* CaRuZn(011) surface (Imma), terminated by Zn over Ca: DFT (r2SCAN) work function 3.42 eV
* Cu₂ZnSiTe₂S₂(001) surface (C2), terminated by half a layer of Zn over Te, from the bulk band edges: DFT (r2SCAN) ionization potential 5.01 eV